Calculated properties

Q: What does r²SCAN+U give for MoNbCa2O6 [C2/m, no. 12]?
A: The C11 is 302 GPa, the C12 is 86.3 GPa, the C13 is 136 GPa, the C22 is 277 GPa, the C23 is 142 GPa and the C33 is 281 GPa.